Calculations on a (100) slab of CaRhSiN (space group P4/nmm) (t_film = 5.8 Å) with HISS+SOC yield a calculated band gap of 0.00 eV.
Calculations on a (100) slab of Ruddlesden–Popper NaPrTiO4 (t_film = 3.7 Å) with HSE06 yield a calculated band gap of 3.14 eV.
With HSE06, we obtain for a (110) slab of MgRuNiAl (space group F-43m) (t_film = 8.4 Å) a calculated band gap of 0.00 eV.
Calculations on a freestanding sheet of Pd5SnTe2 (space group I4/mmm) (1 monolayer) with HSE06+D3(BJ) yield a calculated band gap of 0.00 eV.